Computed values

A freestanding sheet of Hf₂ZrSe₂S₄ was studied in DFT-PBEsol, where its mixing enthalpy ΔH_mix with respect to Hf₂ZrSe₆ and Hf₂ZrS₆ in the same 2D structure equals -0.705 meV atom⁻¹.